Computed values

SiGe [P3m1], +1% uniaxial strain along [0001]
functional: r2SCAN meta-GGA
volume: 22 Å³ per atom

Cd1 O2 Sn1 [P4mm], at a pressure of 2 GPa
functional: PBE+D3(BJ)
volume: 16 Å³ per atom

Al1 Au1 Ca6 [C2/m]
functional: PET-OMAD-S (machine-learned potential)
volume: 32 Å³ per atom

Lu1 Ta1 Y1 Zr1 [Pmm2], at a pressure of 2 GPa
functional: SevenNet-l3i5 (machine-learned potential)
volume: 24 Å³ per atom